Calculated properties

Formula  Case  Theory  Remark  Final-state (screening) contribution to the O 1s binding energy shift from the substrate line [eV]
(0001)-oriented wurtzite-phase ZnO, surface-hydroxylated to 5.6 bridging OH groups/nm²  surface O atom (bonded to H and 2 Zn; donating an H bond to O; 0.1 Å above the adsorbate-free surface's top heavy atom) beside intact adsorbed C2H4, surface coverage 0.92 nm⁻²  r2SCAN ΔSCF on r2SCAN+rVV10 geometries  the slab has an unscreened polarization field; a bond of the surface opens  0.92